Relaxed structures from a DFT study of the reaction N-AlCl2* + NH3 + NH3 → N-AlCl(NH2)* + NH3·HCl (co-reactant's ligand exchange; following N-H* + AlCl3 → N-AlCl2* + HCl; the grafted Al is bonded to one N and two NH2 of the surface) on β-Si3N4(0001) with 6.0 NH2 and 6.0 NH per nm²

They can include metastable forms and reference structures, such as a clean host or a free molecule. Learned potentials proposed many of the starting structures, and made any amorphous part.

A slab (AlClH46N70Si45), relaxed in r2SCAN+rVV10 with the first 60 atoms held:
163
Lattice="13.1581 0 0 -6.5791 11.3953 0 0 0 27.5" pbc="T T F"
H 10.907 0.976 6
H 6.859 1.361 6
H 1.971 1.461 6
H 4.328 4.775 6
H 0.28 5.159 6
H 8.55 5.26 6
H -2.251 8.573 6
H 6.859 8.958 6
H 1.971 9.058 6
H 4.546 1.866 6.36
H -0.657 2.727 6.36
H 9.268 3.005 6.359
H -2.033 5.664 6.36
H 5.922 6.525 6.36
H 2.69 6.803 6.359
H 4.546 9.463 6.36
H -0.657 10.323 6.36
H -3.89 10.602 6.359
N 8.772 0 7.197
Si 10.487 0.212 7.197
Si 7.731 1.378 7.197
Si 1.52 2.207 7.197
N -0.203 2.392 7.197
N 4.609 2.426 7.197
N 8.752 2.779 7.197
N 2.193 3.798 7.197
Si 3.908 4.011 7.197
Si 1.152 5.177 7.197
Si 8.099 6.006 7.197
N -1.97 6.225 7.197
N 6.376 6.19 7.197
N 2.173 6.577 7.197
N -4.386 7.597 7.197
Si -2.672 7.809 7.197
Si 7.731 8.975 7.197
Si 1.52 9.804 7.197
N -0.203 9.989 7.197
N 4.609 10.023 7.197
N -4.406 10.375 7.197
N 4.386 0 8.649
N 10.985 1.02 8.649
N 1.97 1.372 8.649
N 6.782 1.406 8.649
Si 5.059 1.591 8.649
Si -1.152 2.42 8.649
Si 9.251 3.586 8.649
N -2.193 3.798 8.649
N 4.406 4.818 8.649
N 0.203 5.205 8.649
N 8.549 5.171 8.649
Si -1.52 5.39 8.649
Si 5.427 6.218 8.649
Si 2.672 7.384 8.649
N 4.386 7.597 8.649
N -2.173 8.617 8.649
N 1.97 8.969 8.649
N 6.782 9.003 8.649
Si 5.059 9.188 8.649
Si -1.152 10.017 8.649
Si -3.908 11.183 8.649
N 8.772 0.003 10.12
Si 10.494 0.205 10.095
Si 7.741 1.394 10.099
Si 1.509 2.207 10.101
N -0.213 2.402 10.088
N 4.611 2.404 10.092
N 8.756 2.801 10.097
N 2.192 3.798 10.126
Si 3.914 3.996 10.108
Si 1.157 5.186 10.103
Si 8.086 6.01 10.103
N -1.959 6.215 10.097
N 6.361 6.194 10.098
N 2.183 6.587 10.094
N -4.387 7.602 10.137
Si -2.665 7.798 10.105
Si 7.731 8.988 10.101
Si 1.51 9.81 10.091
N -0.217 9.974 10.101
N 4.61 10.012 10.098
N -4.402 10.387 10.098
N 10.991 1.023 11.529
N 6.794 1.405 11.546
Si 5.074 1.554 11.539
Si -1.158 2.42 11.547
Si 2.677 7.396 11.546
N 1.978 8.978 11.538
N 1.961 1.372 11.552
Si 9.247 3.614 11.559
N -2.19 3.809 11.649
N 4.41 4.791 11.566
N 0.223 5.242 11.565
N 8.537 5.193 11.562
Si -1.5 5.396 11.565
Si 5.409 6.202 11.553
N -2.171 8.588 11.572
N 6.776 9.014 11.551
Si 5.049 9.215 11.586
Si -1.146 9.98 11.575
Si -3.915 11.191 11.564
N 4.387 7.602 11.653
N -2.188 11.36 11.658
N -0.133 2.441 12.914
N 4.564 2.394 12.914
N 8.736 2.756 12.943
N 6.417 6.225 12.928
Si 10.508 0.245 13
Si 7.721 1.384 13.01
Si 1.558 2.223 13.013
Si 3.934 3.966 13.04
Si 1.167 5.164 13.023
Si 8.1 6.003 13.034
N -2.03 6.253 12.951
N 2.193 6.541 12.953
Si -2.699 7.823 13.035
Si 7.699 8.953 12.994
Si 1.597 9.849 12.971
N -0.113 9.98 12.962
N 4.557 10.052 12.986
N -4.441 10.324 12.955
N 8.791 0.036 13.145
N 2.216 3.812 13.15
N 8.745 7.603 13.211
H 4.159 1.77 13.609
H 9.517 2.65 13.597
H -0.475 3.112 13.601
H -2.429 5.612 13.635
H 2.95 6.55 13.636
H -3.679 10.265 13.632
H -0.437 10.69 13.623
H 5.897 6.493 13.757
N 10.9 1.259 14.341
N 6.734 1.262 14.424
N 2.126 1.42 14.426
N 0.173 5.09 14.43
N 8.636 5.184 14.449
N -2.268 8.744 14.43
N 2.267 9.03 14.411
H 11.882 1.468 14.453
N 4.531 4.513 14.546
H 1.914 8.076 14.477
N 6.634 9.062 14.453
H 1.827 0.485 14.644
H 6.025 1.963 14.581
H 8.404 4.21 14.574
H 5.54 4.415 14.597
H -0.499 5.826 14.589
H -1.292 8.967 14.562
Al 4.445 9.078 14.566
H 4.317 5.465 14.842
H 6.693 10.027 14.781
H 10.543 0.893 15.215
H 2.235 1.996 15.248
N 4.397 7.347 15.215
H 7.049 8.508 15.199
H 1.977 9.537 15.245
H 7.253 1.074 15.271
H 0.648 4.819 15.279
H 8.618 5.701 15.315
H -2.7 8.446 15.293
H 5.208 7.122 15.784
H 3.617 7.235 15.857
Cl 4.435 10.278 16.44

A slab (AlClH46N70Si45), relaxed in r2SCAN+rVV10 with the first 60 atoms held:
163
Lattice="13.1581 0 0 -6.5791 11.3953 0 0 0 27.5" pbc="T T F"
H 10.907 0.976 6
H 6.859 1.361 6
H 1.971 1.461 6
H 4.328 4.775 6
H 0.28 5.159 6
H 8.55 5.26 6
H -2.251 8.573 6
H 6.859 8.958 6
H 1.971 9.058 6
H 4.546 1.866 6.36
H -0.657 2.727 6.36
H 9.268 3.005 6.359
H -2.033 5.664 6.36
H 5.922 6.525 6.36
H 2.69 6.803 6.359
H 4.546 9.463 6.36
H -0.657 10.323 6.36
H -3.89 10.602 6.359
N 8.772 0 7.197
Si 10.487 0.212 7.197
Si 7.731 1.378 7.197
Si 1.52 2.207 7.197
N -0.203 2.392 7.197
N 4.609 2.426 7.197
N 8.752 2.779 7.197
N 2.193 3.798 7.197
Si 3.908 4.011 7.197
Si 1.152 5.177 7.197
Si 8.099 6.006 7.197
N -1.97 6.225 7.197
N 6.376 6.19 7.197
N 2.173 6.577 7.197
N -4.386 7.597 7.197
Si -2.672 7.809 7.197
Si 7.731 8.975 7.197
Si 1.52 9.804 7.197
N -0.203 9.989 7.197
N 4.609 10.023 7.197
N -4.406 10.375 7.197
N 4.386 0 8.649
N 10.985 1.02 8.649
N 1.97 1.372 8.649
N 6.782 1.406 8.649
Si 5.059 1.591 8.649
Si -1.152 2.42 8.649
Si 9.251 3.586 8.649
N -2.193 3.798 8.649
N 4.406 4.818 8.649
N 0.203 5.205 8.649
N 8.549 5.171 8.649
Si -1.52 5.39 8.649
Si 5.427 6.218 8.649
Si 2.672 7.384 8.649
N 4.386 7.597 8.649
N -2.173 8.617 8.649
N 1.97 8.969 8.649
N 6.782 9.003 8.649
Si 5.059 9.188 8.649
Si -1.152 10.017 8.649
Si -3.908 11.183 8.649
N 8.769 0.003 10.12
Si 10.49 0.205 10.094
Si 7.738 1.394 10.1
Si 1.51 2.206 10.101
N -0.212 2.399 10.087
N 4.611 2.406 10.097
N 8.756 2.797 10.094
N 2.195 3.797 10.13
Si 3.916 4.001 10.111
Si 1.157 5.185 10.104
Si 8.091 6.007 10.1
N -1.955 6.216 10.096
N 6.363 6.198 10.102
N 2.182 6.586 10.094
N -4.385 7.601 10.129
Si -2.664 7.797 10.103
Si 7.731 8.981 10.099
Si 1.508 9.808 10.093
N -0.219 9.978 10.102
N 4.609 10.013 10.096
N -4.405 10.384 10.098
N 10.988 1.02 11.527
N 6.787 1.411 11.549
Si 5.068 1.557 11.549
Si -1.16 2.415 11.543
N 8.572 5.195 11.546
Si 2.674 7.394 11.549
N 1.974 8.976 11.541
N 6.77 8.99 11.547
N 1.955 1.364 11.553
Si 9.255 3.611 11.552
N -2.184 3.806 11.644
N 4.411 4.8 11.575
N 0.222 5.236 11.563
Si -1.5 5.394 11.562
Si 5.421 6.216 11.569
N 4.382 7.604 11.643
N -2.172 8.591 11.567
Si 5.044 9.212 11.58
Si -1.149 9.982 11.574
Si -3.923 11.181 11.566
N -2.196 11.361 11.665
N -0.148 2.432 12.918
N 4.539 2.391 12.933
N 8.741 2.753 12.934
N -2.025 6.252 12.95
Si 10.506 0.24 12.998
Si 7.727 1.383 13.005
Si 1.539 2.214 13.006
Si 3.912 3.97 13.019
Si 1.16 5.166 13.024
Si 8.104 5.992 13.017
N 6.415 6.2 12.959
N 2.187 6.537 12.952
Si -2.702 7.818 13.024
Si 7.686 8.936 12.994
Si 1.59 9.846 12.975
N -0.12 9.982 12.962
N 4.56 10.05 12.981
N -4.456 10.314 12.957
N 8.789 0.033 13.137
N 2.198 3.799 13.145
N 8.743 7.593 13.182
H 4.088 1.756 13.591
H 9.518 2.656 13.594
H -0.488 3.112 13.597
H -2.436 5.612 13.628
H -3.686 10.237 13.625
H -0.442 10.69 13.625
H 5.941 5.664 13.699
H 2.897 6.61 13.685
N 10.892 1.25 14.344
N 6.734 1.271 14.417
N 2.107 1.4 14.423
N 0.164 5.086 14.429
N 8.65 5.173 14.431
N -2.285 8.743 14.423
N 2.257 9.054 14.424
H 11.875 1.454 14.459
H 6.037 1.993 14.53
N 4.583 4.634 14.458
H 1.908 8.108 14.546
N 6.626 9.019 14.455
Al 4.47 9.059 14.549
H 1.813 0.447 14.572
H 8.377 4.209 14.554
H -0.513 5.819 14.581
H -1.31 8.966 14.556
H 4.221 5.521 14.818
H 6.751 9.942 14.872
H 6.983 8.363 15.145
H 10.537 0.873 15.215
H 4.674 3.957 15.203
N 4.308 7.34 15.216
H 1.997 9.599 15.243
H 7.255 1.126 15.272
H 2.044 1.944 15.273
H 0.63 4.817 15.283
H 8.582 5.697 15.291
H -2.715 8.433 15.283
H 5.196 6.962 15.527
H 3.736 7.386 16.055
Cl 4.464 10.259 16.437

A slab (AlClH46N70Si45), relaxed in r2SCAN+rVV10 with the first 60 atoms held:
163
Lattice="13.1581 0 0 -6.5791 11.3953 0 0 0 27.5" pbc="T T F"
H 10.907 0.976 6
H 6.859 1.361 6
H 1.971 1.461 6
H 4.328 4.775 6
H 0.28 5.159 6
H 8.55 5.26 6
H -2.251 8.573 6
H 6.859 8.958 6
H 1.971 9.058 6
H 4.546 1.866 6.36
H -0.657 2.727 6.36
H 9.268 3.005 6.359
H -2.033 5.664 6.36
H 5.922 6.525 6.36
H 2.69 6.803 6.359
H 4.546 9.463 6.36
H -0.657 10.323 6.36
H -3.89 10.602 6.359
N 8.772 0 7.197
Si 10.487 0.212 7.197
Si 7.731 1.378 7.197
Si 1.52 2.207 7.197
N -0.203 2.392 7.197
N 4.609 2.426 7.197
N 8.752 2.779 7.197
N 2.193 3.798 7.197
Si 3.908 4.011 7.197
Si 1.152 5.177 7.197
Si 8.099 6.006 7.197
N -1.97 6.225 7.197
N 6.376 6.19 7.197
N 2.173 6.577 7.197
N -4.386 7.597 7.197
Si -2.672 7.809 7.197
Si 7.731 8.975 7.197
Si 1.52 9.804 7.197
N -0.203 9.989 7.197
N 4.609 10.023 7.197
N -4.406 10.375 7.197
N 4.386 0 8.649
N 10.985 1.02 8.649
N 1.97 1.372 8.649
N 6.782 1.406 8.649
Si 5.059 1.591 8.649
Si -1.152 2.42 8.649
Si 9.251 3.586 8.649
N -2.193 3.798 8.649
N 4.406 4.818 8.649
N 0.203 5.205 8.649
N 8.549 5.171 8.649
Si -1.52 5.39 8.649
Si 5.427 6.218 8.649
Si 2.672 7.384 8.649
N 4.386 7.597 8.649
N -2.173 8.617 8.649
N 1.97 8.969 8.649
N 6.782 9.003 8.649
Si 5.059 9.188 8.649
Si -1.152 10.017 8.649
Si -3.908 11.183 8.649
N 8.771 0.001 10.12
Si 10.492 0.203 10.095
Si 7.743 1.393 10.098
Si 1.507 2.206 10.1
N -0.215 2.401 10.089
N 4.614 2.407 10.092
N 8.753 2.802 10.097
N 2.192 3.798 10.132
Si 3.914 3.997 10.104
Si 1.155 5.187 10.102
Si 8.083 6.008 10.107
N -1.965 6.215 10.093
N 6.356 6.193 10.103
N 2.184 6.585 10.092
N -4.389 7.601 10.138
Si -2.667 7.8 10.105
Si 7.731 8.987 10.105
Si 1.511 9.806 10.094
N -0.215 9.971 10.1
N 4.611 10.01 10.098
N -4.396 10.383 10.093
N 10.981 1.025 11.526
N 1.96 1.363 11.548
N 6.799 1.409 11.548
Si 5.083 1.557 11.537
Si -1.17 2.42 11.542
Si 2.679 7.392 11.546
N 1.978 8.971 11.54
Si -3.894 11.19 11.548
Si 9.237 3.615 11.562
N -2.199 3.809 11.645
N 4.407 4.795 11.568
N 0.209 5.235 11.557
N 8.524 5.192 11.569
Si -1.514 5.395 11.56
Si 5.417 6.206 11.572
N -2.17 8.588 11.571
N 6.782 9.025 11.562
Si 5.053 9.218 11.588
Si -1.136 9.974 11.577
N -2.172 11.363 11.649
N 4.389 7.602 11.661
N -0.151 2.432 12.912
N 4.55 2.401 12.908
N 8.737 2.749 12.945
N -2.046 6.25 12.945
N 2.185 6.518 12.939
N -4.388 10.326 12.939
Si 10.506 0.244 13
Si 7.726 1.377 13.012
Si 1.536 2.202 13.004
Si 3.896 3.966 13.004
Si 1.143 5.154 13.014
Si 8.082 6.007 13.042
N 6.395 6.208 12.965
Si -2.711 7.821 13.032
Si 7.714 8.988 13.007
Si 1.609 9.832 12.986
N -0.105 9.97 12.966
N 4.563 10.06 12.978
N 8.79 0.027 13.152
N 2.188 3.79 13.154
N 8.73 7.611 13.213
H 4.153 1.776 13.606
H 9.519 2.651 13.601
H -0.486 3.108 13.598
H -2.466 5.609 13.619
H 2.966 6.416 13.582
H -3.611 10.235 13.596
H -0.432 10.676 13.629
H 5.928 6.652 13.78
N 10.896 1.251 14.347
N 6.725 1.266 14.418
N 2.105 1.389 14.419
N 0.144 5.086 14.417
N 8.665 5.189 14.444
N -2.268 8.739 14.427
N 2.309 9.003 14.403
H 1.9 0.407 14.52
H 11.877 1.459 14.464
N 4.336 4.697 14.496
H -0.538 5.82 14.545
H 1.997 8.037 14.471
N 6.701 9.229 14.471
H 6.048 2.002 14.562
H 8.406 4.221 14.566
H -1.288 8.945 14.557
Al 4.517 9.104 14.572
H 5.314 4.876 14.676
H 6.82 10.198 14.758
H 4.148 6.619 15.104
H 10.537 0.878 15.217
N 4.786 7.4 15.156
H 7.05 8.656 15.234
H 7.239 1.074 15.267
H 1.973 1.89 15.286
H 3.903 4.243 15.289
H 0.627 4.875 15.279
H 8.603 5.709 15.308
H -2.703 8.441 15.289
H 2.041 9.484 15.259
H 5.145 7.408 16.105
Cl 4.413 10.271 16.465

A slab (AlClH46N70Si45), relaxed in r2SCAN+rVV10 with the first 60 atoms held:
163
Lattice="13.1581 0 0 -6.5791 11.3953 0 0 0 27.5" pbc="T T F"
H 10.907 0.976 6
H 6.859 1.361 6
H 1.971 1.461 6
H 4.328 4.775 6
H 0.28 5.159 6
H 8.55 5.26 6
H -2.251 8.573 6
H 6.859 8.958 6
H 1.971 9.058 6
H 4.546 1.866 6.36
H -0.657 2.727 6.36
H 9.268 3.005 6.359
H -2.033 5.664 6.36
H 5.922 6.525 6.36
H 2.69 6.803 6.359
H 4.546 9.463 6.36
H -0.657 10.323 6.36
H -3.89 10.602 6.359
N 8.772 0 7.197
Si 10.487 0.212 7.197
Si 7.731 1.378 7.197
Si 1.52 2.207 7.197
N -0.203 2.392 7.197
N 4.609 2.426 7.197
N 8.752 2.779 7.197
N 2.193 3.798 7.197
Si 3.908 4.011 7.197
Si 1.152 5.177 7.197
Si 8.099 6.006 7.197
N -1.97 6.225 7.197
N 6.376 6.19 7.197
N 2.173 6.577 7.197
N -4.386 7.597 7.197
Si -2.672 7.809 7.197
Si 7.731 8.975 7.197
Si 1.52 9.804 7.197
N -0.203 9.989 7.197
N 4.609 10.023 7.197
N -4.406 10.375 7.197
N 4.386 0 8.649
N 10.985 1.02 8.649
N 1.97 1.372 8.649
N 6.782 1.406 8.649
Si 5.059 1.591 8.649
Si -1.152 2.42 8.649
Si 9.251 3.586 8.649
N -2.193 3.798 8.649
N 4.406 4.818 8.649
N 0.203 5.205 8.649
N 8.549 5.171 8.649
Si -1.52 5.39 8.649
Si 5.427 6.218 8.649
Si 2.672 7.384 8.649
N 4.386 7.597 8.649
N -2.173 8.617 8.649
N 1.97 8.969 8.649
N 6.782 9.003 8.649
Si 5.059 9.188 8.649
Si -1.152 10.017 8.649
Si -3.908 11.183 8.649
N 8.772 0.003 10.12
Si 10.494 0.205 10.095
Si 7.741 1.394 10.099
Si 1.509 2.207 10.101
N -0.213 2.402 10.088
N 4.612 2.404 10.093
N 8.755 2.802 10.098
N 2.192 3.798 10.125
Si 3.914 3.996 10.108
Si 1.158 5.186 10.103
Si 8.086 6.009 10.103
N -1.96 6.215 10.096
N 6.361 6.194 10.098
N 2.183 6.587 10.094
N -4.387 7.602 10.137
Si -2.665 7.798 10.105
Si 7.732 8.988 10.1
Si 1.51 9.81 10.091
N -0.217 9.975 10.101
N 4.61 10.011 10.099
N -4.401 10.387 10.098
N 10.99 1.022 11.529
N 6.794 1.405 11.546
Si 5.074 1.555 11.539
Si -1.158 2.42 11.546
Si 2.677 7.396 11.546
N 1.979 8.978 11.538
N 1.961 1.371 11.552
Si 9.246 3.615 11.56
N -2.19 3.81 11.649
N 4.409 4.791 11.566
N 0.223 5.242 11.564
N 8.538 5.194 11.562
Si -1.5 5.396 11.564
Si 5.409 6.201 11.555
N -2.171 8.589 11.571
N 6.776 9.014 11.551
Si 5.05 9.214 11.586
Si -1.146 9.981 11.574
Si -3.916 11.191 11.564
N 4.388 7.602 11.655
N -2.189 11.36 11.658
N -0.135 2.439 12.914
N 4.565 2.395 12.915
N 8.734 2.756 12.943
N 6.418 6.221 12.931
N -2.028 6.255 12.95
Si 10.508 0.245 13
Si 7.721 1.384 13.01
Si 1.556 2.223 13.012
Si 3.931 3.966 13.039
Si 1.166 5.164 13.021
Si 8.102 6.002 13.035
N 2.192 6.541 12.952
Si -2.698 7.823 13.034
Si 7.699 8.953 12.994
Si 1.597 9.849 12.971
N -0.113 9.98 12.961
N 4.558 10.052 12.987
N -4.442 10.324 12.956
N 8.791 0.036 13.144
N 2.214 3.811 13.146
N 8.746 7.603 13.21
H 4.159 1.771 13.61
H 9.517 2.651 13.598
H -0.475 3.111 13.601
H -2.428 5.611 13.631
H 2.949 6.551 13.635
H -3.679 10.265 13.632
H -0.437 10.689 13.622
H 5.898 6.486 13.76
N 10.898 1.259 14.341
N 6.734 1.26 14.424
N 2.126 1.422 14.425
N 0.174 5.091 14.429
N 8.648 5.187 14.447
N -2.266 8.744 14.43
N 2.265 9.03 14.411
H 11.88 1.468 14.455
N 4.516 4.515 14.548
H 1.913 8.077 14.477
N 6.634 9.06 14.453
H 1.828 0.487 14.645
H 6.024 1.961 14.581
H 8.416 4.215 14.585
H 5.523 4.418 14.612
H -0.498 5.827 14.587
H -1.29 8.966 14.561
Al 4.445 9.077 14.566
H 4.297 5.467 14.843
H 6.693 10.024 14.782
H 10.542 0.892 15.215
H 2.237 1.999 15.246
N 4.393 7.347 15.215
H 7.048 8.504 15.199
H 1.975 9.537 15.245
H 7.253 1.07 15.271
H 0.649 4.821 15.279
H 8.688 5.71 15.308
H -2.699 8.449 15.293
H 5.203 7.12 15.785
H 3.612 7.237 15.856
Cl 4.437 10.277 16.44

A slab (AlClH46N70Si45), relaxed in r2SCAN+rVV10 with the first 60 atoms held:
163
Lattice="13.1581 0 0 -6.5791 11.3953 0 0 0 27.5" pbc="T T F"
H 10.907 0.976 6
H 6.859 1.361 6
H 1.971 1.461 6
H 4.328 4.775 6
H 0.28 5.159 6
H 8.55 5.26 6
H -2.251 8.573 6
H 6.859 8.958 6
H 1.971 9.058 6
H 4.546 1.866 6.36
H -0.657 2.727 6.36
H 9.268 3.005 6.359
H -2.033 5.664 6.36
H 5.922 6.525 6.36
H 2.69 6.803 6.359
H 4.546 9.463 6.36
H -0.657 10.323 6.36
H -3.89 10.602 6.359
N 8.772 0 7.197
Si 10.487 0.212 7.197
Si 7.731 1.378 7.197
Si 1.52 2.207 7.197
N -0.203 2.392 7.197
N 4.609 2.426 7.197
N 8.752 2.779 7.197
N 2.193 3.798 7.197
Si 3.908 4.011 7.197
Si 1.152 5.177 7.197
Si 8.099 6.006 7.197
N -1.97 6.225 7.197
N 6.376 6.19 7.197
N 2.173 6.577 7.197
N -4.386 7.597 7.197
Si -2.672 7.809 7.197
Si 7.731 8.975 7.197
Si 1.52 9.804 7.197
N -0.203 9.989 7.197
N 4.609 10.023 7.197
N -4.406 10.375 7.197
N 4.386 0 8.649
N 10.985 1.02 8.649
N 1.97 1.372 8.649
N 6.782 1.406 8.649
Si 5.059 1.591 8.649
Si -1.152 2.42 8.649
Si 9.251 3.586 8.649
N -2.193 3.798 8.649
N 4.406 4.818 8.649
N 0.203 5.205 8.649
N 8.549 5.171 8.649
Si -1.52 5.39 8.649
Si 5.427 6.218 8.649
Si 2.672 7.384 8.649
N 4.386 7.597 8.649
N -2.173 8.617 8.649
N 1.97 8.969 8.649
N 6.782 9.003 8.649
Si 5.059 9.188 8.649
Si -1.152 10.017 8.649
Si -3.908 11.183 8.649
N 8.773 0.001 10.115
Si 10.493 0.204 10.091
Si 7.742 1.392 10.096
Si 1.509 2.206 10.102
N -0.213 2.404 10.087
N 4.609 2.405 10.089
N 8.753 2.801 10.095
N 2.193 3.798 10.128
Si 3.914 3.998 10.109
Si 1.158 5.186 10.103
Si 8.084 6.01 10.103
N -1.961 6.215 10.096
N 6.356 6.193 10.105
N 2.185 6.589 10.098
N -4.388 7.602 10.134
Si -2.666 7.798 10.104
Si 7.731 8.987 10.1
Si 1.511 9.808 10.092
N -0.216 9.972 10.101
N 4.613 10.011 10.101
N -4.403 10.386 10.098
N 10.977 1.038 11.516
N 6.791 1.399 11.538
Si 5.074 1.549 11.529
Si -1.161 2.424 11.543
N 1.983 8.98 11.542
N 1.957 1.368 11.554
Si 9.243 3.613 11.556
N -2.194 3.811 11.648
N 4.404 4.793 11.573
N 0.219 5.235 11.561
N 8.536 5.192 11.559
Si -1.503 5.395 11.562
Si 5.407 6.202 11.566
Si 2.677 7.398 11.554
N -2.169 8.587 11.57
N 6.778 9.006 11.551
Si 5.052 9.221 11.594
Si -1.143 9.976 11.576
Si -3.915 11.188 11.565
N 4.388 7.605 11.676
N -2.188 11.356 11.656
N -0.146 2.428 12.918
N 4.567 2.398 12.894
N 8.72 2.762 12.938
N 6.415 6.202 12.947
Si 10.496 0.264 12.984
Si 7.712 1.387 13.004
Si 1.546 2.214 13.016
Si 3.916 3.957 13.034
Si 1.154 5.161 13.021
Si 8.106 5.995 13.034
N -2.024 6.251 12.951
N 2.175 6.541 12.953
Si -2.695 7.818 13.031
Si 7.706 8.946 12.991
Si 1.601 9.846 12.98
N -0.111 9.973 12.965
N 4.578 10.089 12.979
N -4.438 10.321 12.958
N 8.783 0.041 13.133
N 2.201 3.805 13.153
N 8.75 7.595 13.197
H 4.214 1.78 13.62
H 9.497 2.665 13.599
H -0.483 3.104 13.603
H -2.424 5.61 13.634
H -3.669 10.251 13.626
H -0.441 10.678 13.628
H 2.912 6.545 13.654
H 5.926 6.496 13.786
N 10.856 1.275 14.34
N 6.726 1.271 14.421
N 2.112 1.416 14.43
N 0.162 5.084 14.431
N 8.657 5.184 14.45
N -2.271 8.739 14.43
N 2.304 9.061 14.417
H 11.827 1.494 14.505
N 6.652 9.038 14.452
H 1.861 0.465 14.638
H 6.057 2.007 14.6
H 8.393 4.221 14.588
N 4.451 4.466 14.57
H -0.498 5.832 14.586
H 1.978 8.11 14.559
H -1.294 8.953 14.568
Al 4.496 9.259 14.635
H 5.437 4.649 14.69
H 6.829 9.945 14.882
H 3.931 5.139 15.107
H 6.947 8.351 15.141
H 10.415 0.925 15.183
H 2.071 9.604 15.247
H 7.247 1.049 15.259
H 2.264 1.982 15.25
H 0.655 4.842 15.28
H 8.627 5.715 15.308
H -2.707 8.433 15.289
Cl 4.452 7.294 15.689
N 4.433 10.334 16.123
H 5.017 11.148 16.243
H 4.441 9.827 16.999
